[AM05] Cr5Ir (space group P4/mmm), under biaxial strain of +3% in the (001) plane: calculated VBM–CBM gap = 0.00 eV
[r²SCAN] PdAgZnAl (space group F-43m): calculated VBM–CBM gap = 0.00 eV